Simulation summary

Ni2WO5 (space group P-1) | r2SCAN+U | theoretical electronic band gap 2.9 eV
As2Te3 (space group Cmc2_1) | HSE06 hybrid DFT | theoretical electronic band gap 1.5 eV [measured: As2Te3 (amorphous): optical gap 0.83 eV (300 K, liquid quenched)]